First-principles data

reaction Ru(cymene)(tmm)* → Ru(cymene)* + tmm* on Ru(0001), cymene: p-cymene, tmm: trimethylenemethane by harmonic transition-state theory on RPBE//rev-vdW-DF2 (remark: the path may rise further; only an estimate, as no saddle converged) → log10 of the backward rate constant in s⁻¹ (300 °C, per site at unit coverages) -23.7, log10 of the reaction probability per collision from the gas (300 °C) -22.4
Rh(PF3)3* dissociation into Rh(PF3)2* and PF3* on Rh(111) by harmonic transition-state theory on optB88-vdW//rev-vdW-DF2 (remark: the same calculation in rev-vdW-DF2 missed its lab check on barriers; the path may not begin at the reactant's pose; no saddle, as the path falls straight to the products) → log10 of the backward rate constant in s⁻¹ (300 °C, per site at unit coverages) 10.8
reaction SiIN(CH3)2* → N(CH3)2* + SiI* on Si/Ti-terminated C54-TiSi2(131) (axes a < b < c) by harmonic transition-state theory on rev-vdW-DF2 (remark: this method missed its lab check on barriers; the surface itself rearranges; the barrier may be far too high, as the path may not begin at the reactant's lowest pose) → log10 of the backward rate constant in s⁻¹ (300 °C, per site at unit coverages) 4.7
the reaction BBr* → B* + Br* on Mo(111) by harmonic transition-state theory on RPBE//rev-vdW-DF2 (remark: no saddle, as the path falls straight to the products; a reactant or product has no intact minimum) → log10 of the backward rate constant in s⁻¹ (300 °C, per site at unit coverages) -11.5
splitting of adsorbed MoCl2 into adsorbed MoCl and one chlorine adatom on the silicon-terminated (10-11) plane of hexagonal MoSi2 by harmonic transition-state theory on r2SCAN+rVV10//rev-vdW-DF2 (remark: the same calculation in rev-vdW-DF2 missed its lab check on barriers; the barrier may be too low, as DFT didn't follow the whole path; the barrier may be far too high, as the path may not begin at the reactant's lowest pose; the path may not begin at the reactant's pose) → log10 of the backward rate constant in s⁻¹ (300 °C, per site at unit coverages) 4.6